{"compound": "I6 Tl5", "space_group": "C2/m, no. 12", "method": "r2SCAN+rVV10", "number of electrons in occupied 6s states per Tl atom": 1.9, "centre of gravity of the occupied Tl 6s states with respect to the Fermi energy [eV]": -4.20, "number of electrons in occupied 6p states per Tl atom": 1.0, "number of electrons in occupied 5p states per I atom": 5.2, "centre of gravity of the occupied I 5p states with respect to the Fermi energy [eV]": -1.67}
{"compound": "In1 Mg2 Pd5 Si2", "space_group": "P4/mbm, no. 127", "method": "DFT (r2SCAN)", "number of electrons in occupied 3p states per Si atom": 3.0, "centre of gravity of the occupied Si 3p states with respect to the Fermi energy [eV]": -4.40}
{"compound": "Cu1 La1 Sn1", "space_group": "P6_3/mmc, no. 194", "method": "DFT (r2SCAN)", "number of electrons in occupied 5s states per Sn atom": 1.4, "centre of gravity of the occupied Sn 5s states with respect to the Fermi energy [eV]": -7.57, "number of electrons in occupied 5p states per Sn atom": 3.3, "centre of gravity of the occupied Sn 5p states with respect to the Fermi energy [eV]": -2.07}
{"compound": "Al1 Ge3 Sr2", "space_group": "Fmmm, no. 69", "method": "DFT (r2SCAN)", "number of electrons in occupied 3p states per Al atom": 2.4, "centre of gravity of the occupied Al 3p states with respect to the Fermi energy [eV]": -3.45, "number of electrons in occupied 4s states per Ge atom": 1.4, "centre of gravity of the occupied Ge 4s states with respect to the Fermi energy [eV]": -8.95, "number of electrons in occupied 4p states per Ge atom": 3.3, "centre of gravity of the occupied Ge 4p states with respect to the Fermi energy [eV]": -3.00}
{"compound": "CaNi2Ga2", "space_group": "P4/nmm", "method": "DFT (r2SCAN)", "number of electrons in occupied 3d states per Ni atom": 8.9, "centre of gravity of the occupied Ni 3d states with respect to the Fermi energy [eV]": -1.87, "number of electrons in occupied 4s states per Ga atom": 1.4, "centre of gravity of the occupied Ga 4s states with respect to the Fermi energy [eV]": -6.65, "number of electrons in occupied 4p states per Ga atom": 2.6, "centre of gravity of the occupied Ga 4p states with respect to the Fermi energy [eV]": -2.86}
{"compound": "P1 Sb3 Sc4", "space_group": "Cmmm, no. 65", "method": "DFT (r2SCAN)", "number of electrons in occupied 3d states per Sc atom": 1.8, "centre of gravity of the occupied Sc 3d states with respect to the Fermi energy [eV]": -2.30, "number of electrons in occupied 5s states per Sb atom": 1.6, "centre of gravity of the occupied Sb 5s states with respect to the Fermi energy [eV]": -9.33, "number of electrons in occupied 5p states per Sb atom": 4.0, "centre of gravity of the occupied Sb 5p states with respect to the Fermi energy [eV]": -2.48}
{"compound": "C1 La2 Sc2 Si2", "space_group": "I4/mmm, no. 139", "method": "DFT (r2SCAN)", "number of electrons in occupied 2p states per C atom": 3.3, "centre of gravity of the occupied C 2p states with respect to the Fermi energy [eV]": -2.23}
{"compound": "FrHg3F9", "space_group": "P6/mmm", "method": "DFT (r2SCAN)", "number of electrons in occupied 5d states per Hg atom": 9.6, "centre of gravity of the occupied Hg 5d states with respect to the Fermi energy [eV]": -4.78, "number of electrons in occupied 2p states per F atom": 5.7, "centre of gravity of the occupied F 2p states with respect to the Fermi energy [eV]": -2.76}
{"compound": "Co1 Ge2 Sc2", "space_group": "C2/m, no. 12", "method": "DFT (r2SCAN)", "number of electrons in occupied 4p states per Ge atom": 3.2, "centre of gravity of the occupied Ge 4p states with respect to the Fermi energy [eV]": -3.19}
{"compound": "Eu1 In1 S4 Yb1", "space_group": "Pnma, no. 62", "method": "r2SCAN+rVV10", "number of electrons in occupied 5s states per In atom": 0.9, "centre of gravity of the occupied In 5s states with respect to the Fermi energy [eV]": -7.01, "number of electrons in occupied 5p states per In atom": 1.5, "number of electrons in occupied 3p states per S atom": 4.7, "centre of gravity of the occupied S 3p states with respect to the Fermi energy [eV]": -2.75}
{"compound": "La2PdCu4Ga3", "space_group": "P-4m2", "method": "DFT (r2SCAN)", "number of electrons in occupied 3d states per Cu atom": 9.7, "centre of gravity of the occupied Cu 3d states with respect to the Fermi energy [eV]": -3.18, "number of electrons in occupied 4s states per Ga atom": 1.3, "centre of gravity of the occupied Ga 4s states with respect to the Fermi energy [eV]": -6.40, "number of electrons in occupied 4p states per Ga atom": 2.5, "centre of gravity of the occupied Ga 4p states with respect to the Fermi energy [eV]": -2.40}
{"compound": "O4 Se3 Y4", "space_group": "Amm2, no. 38", "method": "DFT (r2SCAN)", "number of electrons in occupied 4d states per Y atom": 1.3, "DOS-weighted average of E − E_VBM over occupied Y 4d states [eV]": -3.84, "number of electrons in occupied 2p states per O atom": 4.9, "DOS-weighted average of E − E_VBM over occupied O 2p states [eV]": -3.69, "number of electrons in occupied 4p states per Se atom": 4.5, "DOS-weighted average of E − E_VBM over occupied Se 4p states [eV]": -2.61}
{"compound": "C14H8N6Ni2", "space_group": "C2/c, no. 15", "method": "r2SCAN+rVV10", "number of electrons in occupied 1s states per H atom": 0.7, "DOS-weighted average of E − E_VBM over occupied H 1s states [eV]": -6.12}
{"compound": "Pd1 Si1 Y2", "space_group": "Amm2, no. 38", "method": "DFT (r2SCAN)", "number of electrons in occupied 4d states per Y atom": 1.9, "centre of gravity of the occupied Y 4d states with respect to the Fermi energy [eV]": -2.00, "number of electrons in occupied 4d states per Pd atom": 9.2, "centre of gravity of the occupied Pd 4d states with respect to the Fermi energy [eV]": -3.46, "number of electrons in occupied 3p states per Si atom": 3.2, "centre of gravity of the occupied Si 3p states with respect to the Fermi energy [eV]": -2.12}
{"compound": "creedite (Ca3Al2(SO4)(OH)2F8·2H2O)", "method": "DFT (r2SCAN)", "number of electrons in occupied 2p states per O atom": 5.0, "DOS-weighted average of E − E_VBM over occupied O 2p states [eV]": -2.72, "number of electrons in occupied 2p states per F atom": 5.7, "DOS-weighted average of E − E_VBM over occupied F 2p states [eV]": -3.06}
{"compound": "Al1 La3 Ru3", "space_group": "Cmcm, no. 63", "method": "DFT (r2SCAN)", "number of electrons in occupied 5d states per La atom": 2.1, "centre of gravity of the occupied La 5d states with respect to the Fermi energy [eV]": -2.13, "number of electrons in occupied 4f states per La atom": 0.2, "centre of gravity of the occupied La 4f states with respect to the Fermi energy [eV]": -1.53, "number of electrons in occupied 4d states per Ru atom": 7.5, "centre of gravity of the occupied Ru 4d states with respect to the Fermi energy [eV]": -1.86}
{"compound": "CuAg5Ga4", "space_group": "C2/m", "method": "DFT (r2SCAN)", "number of electrons in occupied 4p states per Ga atom": 2.4, "centre of gravity of the occupied Ga 4p states with respect to the Fermi energy [eV]": -4.06}
{"compound": "Ag1 Hg1 I1 S1", "space_group": "P2_12_12_1, no. 19", "method": "r2SCAN+rVV10", "number of electrons in occupied 5p states per I atom": 5.6, "DOS-weighted average of E − E_VBM over occupied I 5p states [eV]": -1.76}
{"compound": "Ca2 Ge4 Ni1 Zn3", "space_group": "P-4m2, no. 115", "method": "DFT (r2SCAN)", "number of electrons in occupied 4p states per Ge atom": 3.6, "centre of gravity of the occupied Ge 4p states with respect to the Fermi energy [eV]": -3.19}
{"compound": "Al1 Ga3 Pt2 Sc2", "space_group": "Cm, no. 8", "method": "DFT (r2SCAN)", "number of electrons in occupied 3d states per Sc atom": 1.8, "centre of gravity of the occupied Sc 3d states with respect to the Fermi energy [eV]": -2.12, "number of electrons in occupied 5d states per Pt atom": 8.9, "centre of gravity of the occupied Pt 5d states with respect to the Fermi energy [eV]": -4.02, "number of electrons in occupied 4s states per Ga atom": 1.1, "centre of gravity of the occupied Ga 4s states with respect to the Fermi energy [eV]": -7.02}
{"compound": "C7H3BrFNO3", "space_group": "P2_1, no. 4", "method": "r2SCAN+rVV10", "number of electrons in occupied 2p states per N atom": 1.8, "DOS-weighted average of E − E_VBM over occupied N 2p states [eV]": -7.68, "number of electrons in occupied 4p states per Br atom": 4.9, "DOS-weighted average of E − E_VBM over occupied Br 4p states [eV]": -2.12, "number of electrons in occupied 2p states per F atom": 5.3, "DOS-weighted average of E − E_VBM over occupied F 2p states [eV]": -5.95}
{"compound": "K1 Se2 Tm1", "space_group": "R-3m, no. 166", "method": "r2SCAN+rVV10", "number of electrons in occupied 3p states per K atom": 6.0, "DOS-weighted average of E − E_VBM over occupied K 3p states [eV]": -13.26, "number of electrons in occupied 5d states per Tm atom": 1.8, "number of electrons in occupied 4p states per Se atom": 4.9, "DOS-weighted average of E − E_VBM over occupied Se 4p states [eV]": -1.69}
{"compound": "Au3 Ba1 Pd2", "space_group": "P6/mmm, no. 191", "method": "DFT (r2SCAN)", "number of electrons in occupied 5p states per Ba atom": 6.0, "centre of gravity of the occupied Ba 5p states with respect to the Fermi energy [eV]": -13.37, "number of electrons in occupied 4d states per Pd atom": 9.6, "centre of gravity of the occupied Pd 4d states with respect to the Fermi energy [eV]": -2.15, "number of electrons in occupied 5d states per Au atom": 9.7, "centre of gravity of the occupied Au 5d states with respect to the Fermi energy [eV]": -4.37}
{"compound": "In2 Mg3 Pd3", "space_group": "Immm, no. 71", "method": "DFT (r2SCAN)", "number of electrons in occupied 4d states per Pd atom": 9.6, "centre of gravity of the occupied Pd 4d states with respect to the Fermi energy [eV]": -3.38, "number of electrons in occupied 5s states per In atom": 1.2, "centre of gravity of the occupied In 5s states with respect to the Fermi energy [eV]": -5.55, "number of electrons in occupied 5p states per In atom": 2.2, "centre of gravity of the occupied In 5p states with respect to the Fermi energy [eV]": -3.36}